Calculated properties

| Crystal | Space group | System | Theory | Remark | E_vac − EF [eV] |
|---|---|---|---|---|---|
| BaAu₂InBi(100) | I4̄m2, #119 | 9.4 Å thick film | r2SCAN+D3(BJ)-ATM+SOC | - | 3.68 |
| V8Au | I4/mmm | (100) surface, 13.3 Å film | r2SCAN | doubtful: a missing or small moment may come from starting with too little spin, or none | 3.94 |
| Nb₅Mo₄Cu(101) | P4/mmm, #123 | 9.4 Å thick film | LDA | - | 3.38 |
| RuAl₃(001) | P4₂/mnm, #136 | 9.8 Å thick film | HSEsol | - | 3.85 |